Computed values

| Compound | Space group | Case | Method | Remark | Result |
|---|---|---|---|---|---|
| O vacancy with added S near the amorphous Al2O3/amorphous SiO2 interface | - | d_int = 0.6 Å (in a-Al2O3, from interface #1) | HSE06 hybrid DFT | one site in one model | net spin moment (charge state +1) 1 μB; length of the S atom's shortest bond, to Si (charge state +1) 2.121 Å; intrinsic atomic orbital (IAO) charge of the S atom (charge state +1) -0.02 e; largest Hirshfeld spin of one atom, on S (charge state +1) 0.67 μB |
| diamond cubic Si | Fd-3m | As on Si's site next to interstitial Ni, net spin 0 μB at charge +1 and 1 μB at charge 0 | HISS | the pair isn't bound at some charges; depends on the cell's size; such values missed their lab check | relaxation energy (charge +1, from the geometry of charge 0) 0.01 eV; Huang Rhys factor (charge +1, from the geometry of charge 0) 0.53; effective phonon energy (charge +1, along the +1/0 configuration coordinate) 20 meV; relaxation energy (charge 0, from the geometry of charge +1) 0.01 eV; Huang Rhys factor (charge 0, from the geometry of charge +1) 0.51; effective phonon energy (charge 0, along the +1/0 configuration coordinate) 19 meV |
| hydroxylated monoclinic HfO2(001), with 7.6 bridging OH per nm² | - | etch step *Hf + *OH + HF(g) + HF(g) → *Hf-F + HF(g) + H2O(g) (HF turning OH into H2O, with a second HF as the proton's relay), 1.06 nm² cell | HSE06-D3(BJ)//r2SCAN+rVV10 | not checked against measurements; a better way to the gas may need less; no saddle was found; the barrier from the intact adsorbed state is unknown | overall barrier (largest rise from any state to a later one, desorption included) 1.83 eV |
| MoSi2 | I4/mmm | free-standing (001) slab, 1.17 nm thick,, 9-atomic-layer slab, Si-terminated on both sides, unrelaxed spacing of 1.29 Å to the subsurface Mo layer, ordered N adlayer (9.7 atoms/nm²) on the top surface, T = 300 K, transport along [010], projected onto atomic spheres | r2SCAN meta-GGA | - | share of the ballistic conductance (on the adsorbed N) 8.4 %; share of the ballistic conductance (layer 1 from the top, Si) 1.8 %; share of the ballistic conductance (layer 2 from the top, Mo) 33.5 %; share of the ballistic conductance (layer 3 from the top, Si) 1.4 %; share of the ballistic conductance (layer 4 from the top, Si) 1.0 %; share of the ballistic conductance (layer 5 from the top, Mo) 16.5 % |
| otherwise clean GaN(10-10), with one Mg atom in the nearest like top site that isn't bonded to the site | - | reaction H* + H* → H2(g) (recombinative desorption) at two bonded surface atoms (Ga-H and N-H), 1.32 nm² cell | HSE06-D3(BJ)//r2SCAN+rVV10 | r2SCAN+rVV10 missed its lab check on barriers | activation barrier 2.37 eV; reverse barrier (from the adsorbed products) 0.69 eV |
| reaction Co(Me-amd)2* → Co(Me-amd)* + Me-amd* on Si-terminated CoSi2(111) precovered with 6.1 Co per nm² | - | 1.49 nm² cell, Me-amd: N,N'-dimethylacetamidinate | r2SCAN+rVV10//rev-vdW-DF2 | the same calculation in rev-vdW-DF2 missed its lab check on clean surfaces' barriers; the barrier may be too high, as the path starts above the reactants' lowest state; DFT didn't follow the whole path; may be bound too weakly, as this method favours another spin | energy of the transition state relative to the gas-phase reactant -3.67 eV |
| (111)-oriented bixbyite In2O3 with a bare surface | - | C atom (bonded to 3 H and N; one of 4 alike) of intact adsorbed SiMe2(NMe2)2, θ = 0.56 nm⁻² | r2SCAN+rVV10 | - | shortest bond length C-H 1.09 Å; longest bond length C-H 1.10 Å; bond length C-N 1.49 Å; height above the adsorbate-free surface's top heavy atom 1.5 Å |
| isolated slab of 6 cation layers cut parallel to the (100) plane of β-Ga2O3 (space group C2/m) | - | Al-doped, 1 Al for Ga per 35 Å² cell, dopants in the topmost cation plane, bare, 2 × 1 lateral supercell, indexing cell 12.2 × 3.0 × 5.8 Å | r2SCAN+rVV10 | this method missed its lab check | segregation energy from the film's middle (negative if favorable) 0.168 eV per Al |
| amorphous oxide with a metal composition of In:Ga:Zn = 1:4:1 | - | O atom (bonded to 2 In, 1 Ga and 1 Zn; 3.67 Å from the defect) at interstitial H (charge -1; as a hydroxyl; nearest metals Zn at 2.7 Å, In at 2.7 Å, In at 3.1 Å, Zn at 3.2 Å and Ga at 3.3 Å) | r2SCAN meta-GGA | not checked against measurements; a learned potential made the glass; metals trap two of the electrons, and in HSE06 such forms are almost never as stable as charge +1; without the cell's charged background, about 0.2 eV higher per unit of positive charge; with the core hole its sign may differ | initial-state O 1s binding-energy shift (relative to its element's mean in the defect-free film) 0.22 eV; initial-state O 1s binding-energy shift (relative to the same atom without the defect) 0.11 eV |
| β-CSi | - | point defect Ir_{Si}, 3C polytype, charge 0, spin 1/2, about Cs symmetry, nucleus: C with 4 Si at 1.88 to 1.89 Å, 4.77 Å from the atom with the most spin, mean of 2 alike, the highest in isotropic coupling's size of 4 such | HSE06 hybrid DFT | probably depends on the cell's size | principal ¹³C hyperfine value (smallest in size) 14.6 MHz; principal ¹³C hyperfine value (middle in size) 14.7 MHz; principal ¹³C hyperfine value (largest in size) 17.3 MHz; core-polarization part of the isotropic ¹³C hyperfine coupling -0.49 MHz |
| wurtzite AlN | P63mc | Sc on Al's site next to Ti on Al's site, charge -1, spin 1, about Cs symmetry, nucleus: Ti with 4 N at 2.03 to 2.22 Å, part of the defect and with the most spin | HSE06 hybrid DFT | transition-metal guests' couplings missed their lab check; much of the isotropic part may be the PAW potential's error; the orbital term is left out, and may be large | principal ⁴⁷Ti hyperfine value (smallest in size) 14.3 MHz; principal ⁴⁷Ti hyperfine value (middle in size) 28.1 MHz; principal ⁴⁷Ti hyperfine value (largest in size) 29.5 MHz; core-polarization part of the isotropic ⁴⁷Ti hyperfine coupling 40.2 MHz |
| amorphous oxide of In and Ga in the atomic ratio 1:2 | - | In atom (bonded to 5 O; to 6 O without the defect; 3.21 Å from the defect) at an O vacancy (charge +2; the missing O was bonded to 3 Ga; nearest metals Ga at 2.1 Å, Ga at 2.4 Å, Ga at 2.5 Å, In at 3.2 Å and Ga at 3.3 Å) | r2SCAN meta-GGA | not checked against measurements; a learned potential made the glass; without the cell's charged background, about 0.2 eV higher per unit of positive charge; with the core hole its sign may differ | initial-state In 1s binding-energy shift (relative to its element's mean in the defect-free film) 0.08 eV; initial-state In 1s binding-energy shift (relative to the same atom without the defect) 0.29 eV |